TiSTe, neutral point defect Te_Ti in a sheet, +3% in-plane biaxial strain, 36-atom supercell | DFT (PBEsol) | out-of-plane distance between the outermost atoms: 3.116 angstrom | mean radial displacement of the defect's first coordination shell (positive outward): 0.167 angstrom | maximum host-atom displacement: 0.298 angstrom
Sb2SeTe2, point defect As_Te (6-fold site) in a sheet, doped with 12.5% arsenic | DFT (PBEsol) | out-of-plane distance between the outermost atoms: 7.239 angstrom | mean distance between the dopant and its 6 nearest neighbours: 2.973 angstrom | per-atom area change ΔA/A0: -1.932 %
SnPtSe4, point defect Bi_Sn in a sheet, doped with 25% bismuth | DFT (PBEsol) | out-of-plane distance between the outermost atoms: 3.088 angstrom | mean distance between the dopant and its 6 nearest neighbours: 2.825 angstrom | per-atom area change ΔA/A0: 0.953 %
WSeTe, neutral point defect V_W in a sheet, supercell size: 36 atoms | DFT (PBEsol) | out-of-plane distance between the outermost atoms: 3.541 angstrom | mean radial displacement of the defect's first coordination shell (positive outward): -0.055 angstrom | maximum host-atom displacement: 0.092 angstrom
SnO, point defect As_O in a sheet, doped with 12.5% arsenic | DFT (LDA) | out-of-plane distance between the outermost atoms: 3.131 angstrom | mean distance between the dopant and its 3 nearest neighbours: 2.716 angstrom | per-atom area change ΔA/A0: 8.679 %
Ga2SeS, neutral point defect S_Ga (next to 1 Ga and 3 Se) in a sheet, supercell size: 36 atoms | DFT (PBEsol) | out-of-plane distance between the outermost atoms: 5.407 angstrom | mean radial displacement of the defect's first coordination shell (positive outward): 0.162 angstrom | maximum host-atom displacement: 0.610 angstrom
GaGeTe, neutral point defect Ge_Te in a sheet, supercell size: 24 atoms | DFT (PBE) | out-of-plane distance between the outermost atoms: 8.309 angstrom | mean radial displacement of the defect's first coordination shell (positive outward): -0.032 angstrom | maximum host-atom displacement: 0.043 angstrom
MgFeF4, (100) film, about 10 Å thick ({110} on the underlying tetragonal axes), with H for the outermost F | DFT (PBEsol) | out-of-plane distance between the outermost atoms: 9.158 angstrom | nearest-neighbor distance between a substituted site and the rest of the film: 1.852 angstrom
InTe, point defect Pb_In in a sheet, doped with 5.56% lead | DFT (PBEsol) | out-of-plane distance between the outermost atoms: 5.709 angstrom | mean distance between the dopant and its 4 nearest neighbours: 2.985 angstrom | per-atom area change ΔA/A0: 0.916 %
tetragonal CdCl2 [P-4m2], two-dimensional structure, 4-layer | PBE+D3(BJ) (remark: doubtful) | out-of-plane distance between the outermost atoms: 18.85 angstrom | mean interlayer d-spacing: 5.294 angstrom
Al2InGaSe4, neutral point defect V_Se (next to 2 Al and 1 Ga) in a sheet, supercell size: 32 atoms | DFT (PBE) | out-of-plane distance between the outermost atoms: 5.321 angstrom | mean radial displacement of the defect's first coordination shell (positive outward): -0.179 angstrom | maximum host-atom displacement: 0.429 angstrom
GeSSe, neutral point defect V_S in a sheet, supercell size: 36 atoms | DFT (PBE) | out-of-plane distance between the outermost atoms: 3.040 angstrom | mean radial displacement of the defect's first coordination shell (positive outward): 0.318 angstrom | maximum host-atom displacement: 0.323 angstrom